Co3 Mo4 (space group Cmmm), neutral Co_Mo (14-fold site), 28-atom cell, Co-rich / DFT-HSE06 (remark: doubtful: it includes the strain energy of another functional's geometry) / energy of formation: -6.04 eV
calcium tungstate (space group I41/amd), F_O, 1 in 24 / DFT-HSE06 / theoretical largest energy gap near the Fermi level: 3.369 eV / theoretical E_gap (HOMO-LUMO): 2.452 eV / net spin magnetic moment per cell: 1 μB
Co2 Ni1, (001)-cut slab, about 10 Å thick ({100} on the underlying cubic axes), with Fe for the outermost Co / HSEsol (remark: doubtful) / near-EF spin polarization: -19.14 %
Mn1 O8 Pt3, neutral V_O (next to 1 Mn and 2 Pt) in a sheet, 36-atom cell / DFT-r2SCAN (remark: not the ground state) / separation of the outermost nuclei along the surface normal: 2.020 angstrom / average outward displacement of the defect's nearest neighbors: -0.031 angstrom / maximum change in position of a host atom: 0.113 angstrom